Experiment gives SrWO4 (I41/a) a bulk modulus of 64 GPa. Within r²SCAN+U, scheelite-type SrWO$_{4}$ is found to have a bulk modulus K of 73 GPa.
Li$_{2}$RhSb (lithium rhodium antimonide) in F$\bar{4}$3m was studied in r²SCAN+rVV10, where its bulk modulus K equals 94 GPa.
the Mg-Pt-Ga compound Mg$_{3}$Pt$_{17}$Ga$_{4}$ in Pmmm was studied in r2SCAN, where its bulk modulus K equals 214 GPa.
Sr$_{3}$SbBr$_{3}$ in Pm$\bar{3}$m was studied in r2SCAN, where its bulk modulus K equals 28 GPa.
In experiments on TaC (Fm-3m), the bulk modulus is 330 GPa. TaC (tantalum carbide) in P6$_{3}$/mmc was studied in r2SCAN, where its bulk modulus K equals 339 GPa.
Within r²SCAN+U, Mn$_{2}$TiO$_{5}$ (manganese titanium oxide) in Cmcm is found to have a bulk modulus K of 144 GPa.
In experiments on Be3Al2Si6O18 (P6/mcc), the bulk modulus is 181 GPa (beryl, single crystal, 298 K, adiabatic). Within r2SCAN, Be$_{3}$Al$_{2}$Si$_{6}$O$_{18}$ in P6/mcc is found to have a bulk modulus K of 186 GPa.
Experiment gives Bi2S3 (Pnma) a bulk modulus of 36.6 GPa. bismuthinite (Bi$_{2}$S$_{3}$) in Pnma was studied in r²SCAN+D4, where its bulk modulus K equals 34 GPa.
Within PBEsol, CsV$_{14}$S$_{4}$ (cesium vanadium sulfide) in P4/mmm is found to have a bulk modulus K of 97 GPa.
Within r2SCAN, NdYB$_{2}$N$_{4}$ in R32 is found to have a bulk modulus K of 162 GPa.
Within r2SCAN, Y$_{4}$N$_{2}$Te$_{3}$ in P2$_{1}$/c is found to have a bulk modulus K of 59 GPa.
Within r²SCAN+rVV10, ordered CuIn$_{0.5}$Al$_{0.5}$Te$_{2}$ in I$\bar{4}$ is found to have a bulk modulus K of 55 GPa.
Ba3VO5 in P4/mmm was studied in r2SCAN, where its bulk modulus K equals 97 GPa.
Within r²SCAN+rVV10, IrOsSbTeS$_{2}$ in P2$_{1}$ is found to have a bulk modulus K of 162 GPa.
Within r²SCAN+rVV10, Sr24MoSi7O8 in Pm is found to have a bulk modulus K of 50 GPa.
RbSr5Cr8P8 in Cm was studied in r²SCAN+rVV10, where its bulk modulus K equals 30 GPa.